Simulation summary

We ran PBEsol on Si: silicon with 1 Al and 1 F added, in charge state +1, structure dab14f and found that its energy from the start is 0.00 eV.